Compound; Space group; Case; Theory; Result; lab value
triclinic MnAgF6; No. 2; -; r2SCAN+U; ΔEf -2.08 eV/atom; -
alpha-thorium disilicide; -; -; DFT-r2SCAN; "mass per unit volume 7.77 g/cm^3; ΔE vs. competing phases 14 meV per atom; cohesive energy 5.71 eV/atom; D(EF) 0.68 per eV per atom"; density 7.79 g/cm³ (α, tetragonal, theoretical density)
tetragonal Mn2RbAsTe; No. 107; -; r2SCAN+rVV10; net spin moment 0.00 Bohr magnetons per atom; -
rhombohedral Rb2Mn2O11Se2; No. 146; -; r2SCAN+U; ΔEf -1.30 eV/atom; -
Mg2VO4; P4122; -; r2SCAN+U; average volume per atom 10.5 Å³/atom; -
Co3Mn2O6(OH)4; Cm; -; r2SCAN+rVV10; ΔEf -1.49 eV/atom; -
rhombohedral ScCaAs2; No. 166; non-spin-polarized; DFT-r2SCAN; "modulus of rigidity (G) 26 GPa; Young's modulus 70 GPa"; -
AgCdF3; R3c; -; DFT-r2SCAN; average volume per atom 15.0 Å³/atom; -
monoclinic FeNi3Na4O8; No. 12; -; DFT-r2SCAN; "mass per unit volume 4.71 g/cm^3; ΔE vs. competing phases 24 meV per atom; cohesive energy 4.33 eV/atom"; -
hexagonal CoOHCl; No. 186; -; r2SCAN+rVV10; ΔEf -1.10 eV/atom; -
Suzuki-type VLi6Cl8; -; -; r2SCAN+U; ΔEf -1.97 eV/atom; -
monoclinic Tl5Pd10Sr2Rb3; No. 12; -; DFT-r2SCAN; average volume per atom 27.0 Å³/atom; -